As in Imma, at 2 GPa / LDA (remark: doubtful: it includes the strain energy of another functional's geometry) / enthalpy relative to the Cmce structure -50.76 meV/atom